First-principles data

- polar o-phase (Pca21) ZrO2 (111) film with 6 layers of metal ions and vacuum on both sides, polar axis c, with 1 × (OH⁻ added on the positive face and H⁺ added on the negative face), doped with 1 Si for Zr per 46 Å² cell, dopants in the outermost cation layer at the polarization's positive face: LDA on r²SCAN+rVV10 geometries (remark: not checked against measurements) Si solution energy E_sol (α-cristobalite as source, monoclinic ZrO2 as by-product) 0.374 eV per Si